DFT results

Task: estimate the transition-state theory on optB88-vdW//r²SCAN+rVV10 result for the reaction O-[C3H9Si]* + Y(MeCp)3 → O-Y(MeCp)2* + [C3H9Si]MeCp (Y(MeCp)3 = tris(methylcyclopentadienyl)yttrium) at a full inhibitor layer of (dimethylamino)trimethylsilane (bound by SiMe3(NMe2) + H* → SiC3H9* + C2H7N; 2.5 per nm²) on amorphous HfO2 with 6.7 OH per nm² (1.19 nm² cell, gas at 10 Pa) (remark: not checked against measurements; from a constrained structure, not a true saddle; one patch of a glass that a learned potential made; the final products' energy is unknown; with estimated vibrations).
Answer: log10 of the site-normalized net reaction rate in s⁻¹ at 150 °C, with competing channels neglected -33.5, log10 of the site-normalized net reaction rate in s⁻¹ at 250 °C, with competing channels neglected -27.7 and log10 of the site-normalized net reaction rate in s⁻¹ at 350 °C, with competing channels neglected -23.8

Q: What does transition-state theory on optB88-vdW//r²SCAN+rVV10 give for the reaction [C6H6N]* + SiH3(NSi2H6) → NSi2H6* + [C6H6N]SiH3 at a full inhibitor layer of aniline (bound by aniline → C6H6N* + ½ H2; 4.5 per nm²) on pristine TiN(100) (1.78 nm² cell, gas at 10 Pa) (remark: not checked against measurements; a higher saddle may lie on the way; from a constrained structure, not a true saddle; its electronic state is in doubt; other bonds change too; the top may be a constrained point on the way into the layer; with estimated vibrations)?
A: The log10 of the site-normalized net reaction rate in s⁻¹ at 150 °C, with competing channels neglected is -34.4, the log10 of the site-normalized net reaction rate in s⁻¹ at 250 °C, with competing channels neglected is -28.5 and the log10 of the site-normalized net reaction rate in s⁻¹ at 350 °C, with competing channels neglected is -24.5.

Q: What does transition-state theory on optB88-vdW//r²SCAN+rVV10 give for the reaction [C6H5N]H* + MoOCl4 → [C6H5N]MoCl4(OH)* at a full inhibitor layer of aniline (bound by aniline → C6H6N* + ½ H2; 2.7 per nm²) on clean W(110) (1.48 nm² cell, gas at 10 Pa) (remark: not checked against measurements; the product can fall back, so it assumes a further step that takes 1 s; with estimated vibrations)?
A: The log10 of the site-normalized net reaction rate in s⁻¹ at 250 °C, with competing channels neglected is -6.6, the log10 of the site-normalized net reaction rate in s⁻¹ at 400 °C, with competing channels neglected is -5.2 and the log10 of the site-normalized net reaction rate in s⁻¹ at 550 °C, with competing channels neglected is -4.2.

Task: estimate the transition-state theory on optB88-vdW//r²SCAN+rVV10 result for the reaction Ru(tmm)(CO)3 → Ru(tmm)(CO)2* + CO* (Ru(tmm)(CO)3 = tricarbonyl(trimethylenemethane)ruthenium) at a full inhibitor layer of aniline (bound by aniline → C6H6N* + ½ H2; 4.0 per nm²), less one molecule per cell, on Ru(0001), with a quarter layer of O in hcp hollows (2×2) (1.76 nm² cell, gas at 10 Pa) (remark: not checked against measurements; a higher saddle may lie on the way; from a constrained structure, not a true saddle; the product can fall back, so it assumes a further step that takes 1 s; the top may be a constrained point on the way into the layer; with estimated vibrations).
Answer: log10 of the site-normalized net reaction rate in s⁻¹ at 150 °C, with competing channels neglected -6.0, log10 of the site-normalized net reaction rate in s⁻¹ at 250 °C, with competing channels neglected -7.9 and log10 of the site-normalized net reaction rate in s⁻¹ at 350 °C, with competing channels neglected -9.2